Relaxed structures from a DFT study of these cases:
- the etch step (*Si)(*SiF)SiF2 + F2(g) → (*SiF)SiF3 + *SiF (F2 breaking the Si-Si back bond; once the site has reacted with 1 F2) on Si(110), with one F on each top Si atom
- the etch step F2(g) → F (on the site's own Si and its neighbour Si) + F (on the site's own Si), with the surface's Si-Si parted (the first reaction of F2 near the Si-Si back bond of (*Si)(*SiF)SiF2; once the site has reacted with 1 F2) on Si(110), with one F on each top Si atom

They can include metastable forms, forms that only their symmetry keeps from distorting, and reference structures, such as a clean host or a free molecule. Many lattices were held, and may come from another functional. Learned potentials proposed many of the starting structures, and made any amorphous part.

A slab (16 F, 12 H and 60 Si atoms), relaxed in r2SCAN+rVV10 with the first 24 atoms held:
88
Lattice="11.531 0 0 0 10.8715 0 0 0 25" pbc="T T F"
H 0 0.874 6
H 3.844 0.874 6
H 7.687 0.874 6
H 1.922 3.203 6
H 5.766 3.203 6
H 9.609 3.203 6
H 0 6.309 6
H 3.844 6.309 6
H 7.687 6.309 6
H 1.922 8.639 6
H 5.766 8.639 6
H 9.609 8.639 6
Si 0 0 7.214
Si 3.844 0 7.214
Si 7.687 0 7.214
Si 1.922 4.077 7.214
Si 5.766 4.077 7.214
Si 9.609 4.077 7.214
Si 0 5.436 7.214
Si 3.844 5.436 7.214
Si 7.687 5.436 7.214
Si 1.922 9.513 7.214
Si 5.766 9.513 7.214
Si 9.609 9.513 7.214
Si 0.011 1.361 9.118
Si 3.839 1.357 9.122
Si 7.693 1.358 9.128
Si 1.926 2.727 9.123
Si 5.767 2.709 9.117
Si 9.616 2.719 9.13
Si 3.842 6.794 9.143
Si 7.685 6.8 9.12
Si 11.528 6.794 9.128
Si 1.917 8.149 9.14
Si 5.762 8.147 9.114
Si 9.61 8.156 9.133
Si 1.934 4.107 11.024
Si 5.767 4.077 11.024
Si 9.604 4.103 11.033
Si 7.688 5.446 11.036
Si 5.76 9.504 11.022
Si 3.825 10.829 11.009
Si 0.011 10.868 11.025
Si 7.684 10.854 11.035
Si 3.856 5.449 11.083
Si 0.005 5.453 11.059
Si 1.914 9.472 11.09
Si 9.625 9.522 11.052
Si 3.8 1.292 12.92
Si 11.51 1.438 12.867
Si 5.716 2.626 12.865
Si 1.928 2.731 12.906
Si 9.555 2.735 12.933
Si 7.722 6.852 12.916
Si 5.775 8.166 12.947
Si 7.668 1.318 12.966
Si 0.02 6.79 13.003
Si 9.65 8.199 12.999
Si 3.896 6.753 13.057
Si 1.958 8.154 13.075
F 5.596 3.568 14.18
Si 11.522 0.151 14.783
Si 3.862 0.004 14.9
Si 1.906 4.024 14.853
Si 9.566 4.037 14.885
Si 11.503 5.36 14.888
Si 5.759 9.493 14.878
Si 9.671 9.621 14.911
Si 7.671 10.85 14.92
Si 7.969 5.741 14.956
Si 1.867 9.649 14.951
Si 3.539 5.676 15.167
F 6.562 5.366 15.593
F 2.698 6.903 15.828
F 8.527 6.842 15.961
F 3.978 1.016 16.139
F 11.483 1.099 16.079
F 1.938 3.005 16.095
F 5.721 8.455 16.111
F 7.603 0.967 16.181
F 9.503 3.094 16.177
F 11.475 6.279 16.202
F 9.907 8.89 16.314
F 1.636 9.03 16.407
F 5.296 3.569 17.091
Si 4.57 4.962 17.152
F 5.478 6.007 17.896
F 3.279 4.78 18.046

A slab (16 F, 12 H and 60 Si atoms), relaxed in r2SCAN+rVV10 with the first 24 atoms held:
88
Lattice="11.531 0 0 0 10.8715 0 0 0 27.5" pbc="T T F"
H 0 0.874 6
H 3.844 0.874 6
H 7.687 0.874 6
H 1.922 3.203 6
H 5.766 3.203 6
H 9.609 3.203 6
H 0 6.309 6
H 3.844 6.309 6
H 7.687 6.309 6
H 1.922 8.639 6
H 5.766 8.639 6
H 9.609 8.639 6
Si 0 0 7.214
Si 3.844 0 7.214
Si 7.687 0 7.214
Si 1.922 4.077 7.214
Si 5.766 4.077 7.214
Si 9.609 4.077 7.214
Si 0 5.436 7.214
Si 3.844 5.436 7.214
Si 7.687 5.436 7.214
Si 1.922 9.513 7.214
Si 5.766 9.513 7.214
Si 9.609 9.513 7.214
Si 0.009 1.369 9.112
Si 3.843 1.356 9.141
Si 7.686 1.357 9.124
Si 1.928 2.723 9.127
Si 5.767 2.717 9.129
Si 9.607 2.711 9.122
Si 3.846 6.799 9.123
Si 7.685 6.799 9.124
Si 11.527 6.79 9.125
Si 1.916 8.146 9.115
Si 5.764 8.157 9.124
Si 9.612 8.158 9.139
Si 0.013 0.022 11.026
Si 1.932 4.087 11.043
Si 9.599 4.075 11.034
Si 3.851 5.432 11.033
Si 7.692 5.435 11.036
Si 11.519 5.42 11.036
Si 1.912 9.497 11.029
Si 5.757 9.521 11.038
Si 9.63 9.544 11.049
Si 7.688 10.865 11.037
Si 5.762 4.074 11.051
Si 3.823 10.853 11.06
Si 0.005 1.428 12.909
Si 5.733 2.658 12.925
Si 11.499 6.775 12.947
Si 7.735 6.874 12.885
Si 1.915 8.083 12.906
Si 5.773 8.162 12.949
Si 3.812 1.285 13.021
Si 7.678 1.342 12.956
Si 1.947 2.741 12.965
Si 9.571 2.744 12.967
Si 3.876 6.76 12.965
Si 9.649 8.238 12.999
Si 0.066 0.074 14.795
Si 1.86 9.433 14.796
Si 7.674 0.003 14.893
Si 1.894 4.112 14.887
Si 9.544 4.078 14.912
Si 3.844 5.434 14.918
Si 11.49 5.417 14.872
Si 5.789 9.49 14.889
Si 9.673 9.66 14.933
Si 3.791 10.705 14.943
Si 5.35 3.62 15.032
Si 8.03 5.887 14.978
F 6.604 5.948 15.703
F 4.452 2.525 15.768
F 6.691 3.522 15.894
F 8.84 6.94 15.86
F 0.156 1.004 16.1
F 1.765 8.5 16.099
F 7.597 0.941 16.194
F 9.543 3.12 16.192
F 1.844 3.204 16.208
F 11.53 6.342 16.182
F 3.856 6.427 16.175
F 5.866 8.551 16.189
F 3.611 0.385 16.438
F 9.877 9.049 16.399
F 4.439 4.56 17.844
F 4.61 3.348 18.533

A slab (16 F, 12 H and 60 Si atoms), relaxed in r2SCAN+rVV10 with the first 24 atoms held:
88
Lattice="11.531 0 0 0 10.8715 0 0 0 27.5" pbc="T T F"
H 0 0.874 6
H 3.844 0.874 6
H 7.687 0.874 6
H 1.922 3.203 6
H 5.766 3.203 6
H 9.609 3.203 6
H 0 6.309 6
H 3.844 6.309 6
H 7.687 6.309 6
H 1.922 8.639 6
H 5.766 8.639 6
H 9.609 8.639 6
Si 0 0 7.214
Si 3.844 0 7.214
Si 7.687 0 7.214
Si 1.922 4.077 7.214
Si 5.766 4.077 7.214
Si 9.609 4.077 7.214
Si 0 5.436 7.214
Si 3.844 5.436 7.214
Si 7.687 5.436 7.214
Si 1.922 9.513 7.214
Si 5.766 9.513 7.214
Si 9.609 9.513 7.214
Si 0.009 1.369 9.112
Si 3.843 1.356 9.14
Si 7.686 1.357 9.124
Si 1.928 2.723 9.126
Si 5.768 2.717 9.128
Si 9.607 2.711 9.123
Si 3.846 6.8 9.123
Si 7.685 6.798 9.125
Si 11.526 6.79 9.124
Si 1.916 8.146 9.115
Si 5.764 8.157 9.124
Si 9.611 8.158 9.139
Si 0.013 0.022 11.026
Si 1.932 4.087 11.041
Si 9.599 4.074 11.034
Si 3.852 5.433 11.033
Si 7.692 5.435 11.039
Si 11.519 5.42 11.034
Si 1.912 9.496 11.029
Si 5.758 9.52 11.039
Si 9.63 9.543 11.05
Si 7.689 10.866 11.038
Si 5.762 4.074 11.05
Si 3.823 10.852 11.059
Si 0.005 1.427 12.91
Si 5.728 2.656 12.923
Si 11.501 6.775 12.945
Si 7.735 6.872 12.891
Si 1.917 8.082 12.906
Si 3.809 1.285 13.019
Si 7.677 1.344 12.957
Si 1.946 2.741 12.963
Si 9.571 2.745 12.968
Si 3.878 6.759 12.965
Si 5.774 8.162 12.95
Si 9.65 8.237 13
Si 0.067 0.072 14.796
Si 1.863 9.431 14.797
Si 7.674 0.004 14.892
Si 1.901 4.111 14.884
Si 9.553 4.08 14.914
Si 3.853 5.433 14.918
Si 11.498 5.418 14.87
Si 5.788 9.492 14.889
Si 9.673 9.661 14.933
Si 3.791 10.708 14.94
Si 5.362 3.621 15.032
Si 8.038 5.889 14.986
F 6.616 5.952 15.72
F 4.479 2.537 15.801
F 6.725 3.523 15.86
F 8.852 6.943 15.861
F 0.156 1.001 16.101
F 1.777 8.499 16.101
F 7.599 0.939 16.195
F 9.556 3.119 16.192
F 1.85 3.198 16.202
F 0.003 6.349 16.176
F 3.86 6.424 16.178
F 5.864 8.554 16.19
F 3.605 0.394 16.432
F 9.875 9.057 16.403
F 4.736 4.67 17.841
F 5.093 3.519 18.562

A slab (16 F, 12 H and 60 Si atoms), relaxed in r2SCAN+rVV10 with the first 24 atoms held:
88
Lattice="11.531 0 0 0 10.8715 0 0 0 27.5" pbc="T T F"
H 0 0.874 6
H 3.844 0.874 6
H 7.687 0.874 6
H 1.922 3.203 6
H 5.766 3.203 6
H 9.609 3.203 6
H 0 6.309 6
H 3.844 6.309 6
H 7.687 6.309 6
H 1.922 8.639 6
H 5.766 8.639 6
H 9.609 8.639 6
Si 0 0 7.214
Si 3.844 0 7.214
Si 7.687 0 7.214
Si 1.922 4.077 7.214
Si 5.766 4.077 7.214
Si 9.609 4.077 7.214
Si 0 5.436 7.214
Si 3.844 5.436 7.214
Si 7.687 5.436 7.214
Si 1.922 9.513 7.214
Si 5.766 9.513 7.214
Si 9.609 9.513 7.214
Si 0.011 1.383 9.106
Si 3.857 1.368 9.131
Si 7.672 1.36 9.131
Si 1.937 2.72 9.116
Si 9.597 2.71 9.124
Si 3.852 6.778 9.141
Si 7.674 6.789 9.128
Si 11.529 6.792 9.111
Si 1.927 8.143 9.117
Si 9.606 8.141 9.105
Si 5.757 8.155 9.129
Si 5.771 2.741 9.171
Si 9.628 9.578 10.949
Si 0.014 0.032 11.011
Si 1.92 4.07 11.034
Si 11.513 5.39 10.99
Si 1.93 9.531 11.007
Si 5.741 9.526 11.041
Si 7.679 10.862 11.042
Si 3.833 0.03 11.063
Si 9.584 4.056 11.05
Si 3.859 5.399 11.06
Si 7.681 5.437 11.054
Si 5.781 4.041 11.167
Si 11.525 6.813 12.826
Si 7.766 6.958 12.843
Si 9.689 8.25 12.834
Si 11.508 1.373 12.942
Si 1.933 8.105 12.863
Si 3.826 1.348 13.024
Si 7.689 1.26 13.013
Si 1.893 2.727 12.956
Si 9.558 2.713 12.989
Si 3.876 6.76 12.968
Si 5.756 8.193 12.975
Si 5.8 2.643 13.11
Si 1.565 4.117 14.829
F 6.323 5.255 14.845
Si 11.321 5.551 14.755
Si 7.873 5.793 14.834
Si 1.852 9.408 14.778
Si 9.661 9.482 14.821
Si 0.004 10.853 14.831
Si 9.504 4.14 14.881
Si 3.437 5.468 14.907
Si 5.691 9.506 14.945
Si 7.701 10.711 14.948
Si 3.705 10.787 14.915
F 4.253 4.013 15.155
Si 5.999 3.128 15.473
F 7.603 2.889 15.55
F 5.445 1.701 15.926
F 11.426 6.445 16.084
F 7.927 6.702 16.128
F 1.839 8.429 16.054
F 9.792 8.538 16.109
F 0.038 0.885 16.152
F 1.61 3.219 16.153
F 9.886 3.384 16.241
F 3.807 6.286 16.203
F 5.654 8.486 16.183
F 3.285 0.671 16.269
F 7.875 0.545 16.377
F 5.892 3.932 16.842

A slab (16 F, 12 H and 60 Si atoms), relaxed in r2SCAN+rVV10 with the first 24 atoms held:
88
Lattice="11.531 0 0 0 10.8715 0 0 0 27.5" pbc="T T F"
H 0 0.874 6
H 3.844 0.874 6
H 7.687 0.874 6
H 1.922 3.203 6
H 5.766 3.203 6
H 9.609 3.203 6
H 0 6.309 6
H 3.844 6.309 6
H 7.687 6.309 6
H 1.922 8.639 6
H 5.766 8.639 6
H 9.609 8.639 6
Si 0 0 7.214
Si 3.844 0 7.214
Si 7.687 0 7.214
Si 1.922 4.077 7.214
Si 5.766 4.077 7.214
Si 9.609 4.077 7.214
Si 0 5.436 7.214
Si 3.844 5.436 7.214
Si 7.687 5.436 7.214
Si 1.922 9.513 7.214
Si 5.766 9.513 7.214
Si 9.609 9.513 7.214
Si 0.007 1.368 9.113
Si 3.842 1.355 9.14
Si 7.687 1.356 9.124
Si 1.927 2.723 9.126
Si 5.768 2.715 9.126
Si 9.607 2.712 9.123
Si 3.845 6.801 9.122
Si 7.685 6.798 9.127
Si 11.526 6.79 9.125
Si 1.914 8.146 9.114
Si 5.765 8.157 9.124
Si 9.611 8.158 9.14
Si 0.012 0.02 11.027
Si 1.932 4.088 11.04
Si 5.761 4.076 11.042
Si 9.599 4.077 11.035
Si 3.851 5.434 11.031
Si 7.691 5.437 11.043
Si 11.519 5.422 11.037
Si 1.911 9.495 11.028
Si 5.76 9.52 11.038
Si 7.692 10.864 11.037
Si 9.63 9.538 11.054
Si 3.824 10.849 11.056
Si 0.006 1.429 12.909
Si 5.728 2.651 12.906
Si 7.726 6.866 12.904
Si 1.914 8.083 12.907
Si 3.809 1.282 13.013
Si 7.679 1.347 12.952
Si 1.95 2.74 12.959
Si 9.573 2.749 12.97
Si 3.877 6.763 12.962
Si 11.5 6.774 12.952
Si 5.772 8.166 12.953
Si 9.644 8.232 13.009
Si 0.066 0.074 14.795
Si 1.861 9.434 14.796
Si 7.67 0.012 14.89
Si 1.919 4.106 14.882
Si 9.567 4.08 14.92
Si 3.868 5.436 14.913
Si 11.516 5.411 14.876
Si 5.785 9.499 14.892
Si 9.668 9.668 14.936
Si 3.787 10.714 14.94
Si 5.374 3.622 15.008
Si 8.053 5.89 15.003
F 4.501 2.535 15.784
F 6.743 3.533 15.828
F 6.658 5.965 15.782
F 8.902 6.95 15.84
F 0.158 1.003 16.1
F 1.769 8.506 16.102
F 7.595 0.948 16.191
F 9.564 3.115 16.195
F 1.872 3.192 16.198
F 0.037 6.333 16.188
F 3.875 6.429 16.171
F 5.865 8.563 16.193
F 3.594 0.411 16.427
F 9.86 9.082 16.415
F 4.366 4.558 17.866
F 4.477 3.338 18.55

A slab (16 F, 12 H and 60 Si atoms), relaxed in r2SCAN+rVV10 with the first 24 atoms held:
88
Lattice="11.531 0 0 0 10.8715 0 0 0 27.5" pbc="T T F"
H 0 0.874 6
H 3.844 0.874 6
H 7.687 0.874 6
H 1.922 3.203 6
H 5.766 3.203 6
H 9.609 3.203 6
H 0 6.309 6
H 3.844 6.309 6
H 7.687 6.309 6
H 1.922 8.639 6
H 5.766 8.639 6
H 9.609 8.639 6
Si 0 0 7.214
Si 3.844 0 7.214
Si 7.687 0 7.214
Si 1.922 4.077 7.214
Si 5.766 4.077 7.214
Si 9.609 4.077 7.214
Si 0 5.436 7.214
Si 3.844 5.436 7.214
Si 7.687 5.436 7.214
Si 1.922 9.513 7.214
Si 5.766 9.513 7.214
Si 9.609 9.513 7.214
Si 0.007 1.368 9.113
Si 3.842 1.356 9.14
Si 7.686 1.357 9.124
Si 1.927 2.723 9.126
Si 5.767 2.716 9.126
Si 9.606 2.712 9.123
Si 3.845 6.801 9.122
Si 7.684 6.798 9.127
Si 11.525 6.79 9.125
Si 1.914 8.146 9.114
Si 5.764 8.157 9.124
Si 9.61 8.158 9.14
Si 0.01 0.02 11.027
Si 1.93 4.089 11.04
Si 5.759 4.076 11.043
Si 9.597 4.077 11.035
Si 3.85 5.435 11.032
Si 7.689 5.437 11.043
Si 11.517 5.422 11.038
Si 1.909 9.495 11.027
Si 5.759 9.521 11.038
Si 7.69 10.865 11.038
Si 9.628 9.539 11.053
Si 3.822 10.848 11.055
Si 0.002 1.431 12.906
Si 5.723 2.65 12.906
Si 7.726 6.867 12.904
Si 1.913 8.084 12.906
Si 3.805 1.281 13.012
Si 7.675 1.347 12.953
Si 1.946 2.74 12.958
Si 9.569 2.75 12.969
Si 3.876 6.764 12.964
Si 11.499 6.775 12.953
Si 5.771 8.166 12.952
Si 9.643 8.234 13.009
Si 0.061 0.078 14.792
Si 1.855 9.437 14.793
Si 7.666 0.012 14.891
Si 1.919 4.107 14.88
Si 9.566 4.081 14.919
Si 3.869 5.433 14.913
Si 11.515 5.412 14.877
Si 5.782 9.499 14.89
Si 9.666 9.669 14.936
Si 3.784 10.713 14.938
Si 5.377 3.62 15.009
Si 8.053 5.892 15.004
F 4.514 2.54 15.804
F 6.761 3.532 15.805
F 6.657 5.966 15.781
F 8.899 6.954 15.84
F 0.156 1.008 16.097
F 1.756 8.51 16.099
F 7.589 0.947 16.193
F 9.562 3.116 16.194
F 1.873 3.193 16.197
F 0.029 6.334 16.188
F 3.872 6.412 16.181
F 5.858 8.562 16.191
F 3.593 0.412 16.424
F 9.863 9.083 16.414
F 4.821 4.642 17.813
F 5.225 3.483 18.494
